Simulation summary

r2SCAN run on Mg2Sc2Au2AgZn in P-4m2, tetragonal, Ag(Au)⁰ (site 2 of 2), 32-atom host supercell finished: density of states within about 0.4 eV of the Fermi level = 0.501 states/eV per atom
HSE06 run on MnFeCo2Ni6 in P21/m, monoclinic (remark: doubtful: the run may have ended in a false, metastable or unconverged electronic or spin state) finished: density of states within about 0.4 eV of the Fermi level = 0.297 states/eV per atom, spin polarisation near the Fermi level = -34.93 %
TM run on CaPd4Al6 in P-6m2, neutral Pd-on-Al antisite (12-fold site), 33-atom cell finished: density of states within about 0.4 eV of the Fermi level = 0.386 states/eV per atom
LDA run on Sc4Ge2O in I4/mmm, tetragonal, In(Ge), substituted fraction x = 1/10 finished: density of states within about 0.4 eV of the Fermi level = 0.772 states/eV per atom
vdW-DF2 run on Ag6Sn5 in C2/c, monoclinic, Ag(i)⁰, 44-atom host supercell finished: density of states within about 0.4 eV of the Fermi level = 0.371 states/eV per atom
PBEsol run on Hf8CN5 in P1, triclinic, O(N) (site 4 of 5), substituted fraction x = 1/10 finished: density of states within about 0.4 eV of the Fermi level = 0.448 states/eV per atom
LDA (VWN) run on Ta3Cr in P4/mmm, tetragonal finished: density of states within about 0.4 eV of the Fermi level = 1.152 states/eV per atom
MS1 run on Ti2Ta2Ge3Si5 in C2, monoclinic, V(Si)⁰ (next to 1 Ge, 4 Si, 3 Ta and 2 Ti), 24-atom host supercell finished: density of states within about 0.4 eV of the Fermi level = 0.392 states/eV per atom
r2SCAN run on TiNi2Si6 in P-3m1, trigonal, Hf(Ti), substituted fraction x = 1/4 finished: density of states within about 0.4 eV of the Fermi level = 0.344 states/eV per atom
r2SCAN run on Sc6CoAg2 in Amm2, orthorhombic finished: density of states within about 0.4 eV of the Fermi level = 1.324 states/eV per atom
r2SCAN+D3(BJ) run on Sc3PTe in P-1, triclinic, V(Sc)⁰ (site 1 of 3), 30-atom host supercell finished: density of states within about 0.4 eV of the Fermi level = 0.698 states/eV per atom
HSE06+D3(BJ) run on TaWS4 in Pmmn, V substituting for Ta, 1 in 4 finished: density of states within about 0.4 eV of the Fermi level = 0.285 states/eV per atom
r2SCAN+D3(BJ) run on Zr5P2S4 in R-3m, As substituting for P, 1 in 6 finished: density of states within about 0.4 eV of the Fermi level = 0.346 states/eV per atom
PBEsol run on CaMgAg6 in Pmm2, orthorhombic, Au(Ag) (site 3 of 4), substituted fraction x = 1/24 finished: density of states within about 0.4 eV of the Fermi level = 0.323 states/eV per atom
HSE06 run on SrCaPd4In2 in P-6m2, neutral Sr vacancy, 32-atom cell finished: density of states within about 0.4 eV of the Fermi level = 0.390 states/eV per atom
PBEsol run on Sc4SnSbTe2 in P2/m, monoclinic finished: density of states within about 0.4 eV of the Fermi level = 0.374 states/eV per atom, shear modulus (Hill average) = 37.66 GPa, Young's modulus (Hill average) = 95.36 GPa, Poisson's ratio (Hill average) = 0.266
r2SCAN run on Sc5InAl2 in I4/mcm, tetragonal, V(Sc)⁰ (12-fold site), 32-atom host supercell finished: density of states within about 0.4 eV of the Fermi level = 0.970 states/eV per atom
rMS-RPBEl run on Ca6AuAg in I4/mmm, tetragonal finished: density of states within about 0.4 eV of the Fermi level = 0.843 states/eV per atom
r2SCAN-L run on Ag14InSn in P4/mmm finished: density of states within about 0.4 eV of the Fermi level = 0.288 states/eV per atom
r2SCAN run on Ta6Mo6S11NSe12, ultrathin sheet finished: density of states within about 0.4 eV of the Fermi level = 0.432 states/eV per atom
HSE06 run on SrCa2Mg9 in R-3m, rhombohedral, V(Mg)⁰ (site 3 of 3), 48-atom host supercell finished: density of states within about 0.4 eV of the Fermi level = 0.516 states/eV per atom
EV93 run on TiGa6 in P63/mmc finished: density of states within about 0.4 eV of the Fermi level = 0.387 states/eV per atom
r2SCAN run on Be4B in P4/nmm, tetragonal, Zn(Be) (11-fold site), Zn doping level: 12.5% finished: density of states within about 0.4 eV of the Fermi level = 0.096 states/eV per atom
PBEsol run on Sr6IrRh in Amm2, orthorhombic, V(Sr)⁰ (site 3 of 4), 24-atom host supercell finished: density of states within about 0.4 eV of the Fermi level = 0.597 states/eV per atom